Computed values

one-shot HSE06 on r2SCAN+rVV10 orbitals and geometries predicts that an unsupported (-111) nanosheet comprising 6 cationic layers of m-Hf0.5Zr0.5O2 (P21/c) (Hf and Zr in alternate planes, 2×1 cell, bare, doped with 2 Y for Hf and 1 O vacancy per 88 Å² cell, dopants in the outermost cation layer) (remark: the same calculation in r2SCAN+rVV10 missed its lab check) has a segregation energy from the film's middle (negative if favorable) of -1.100 eV per Y.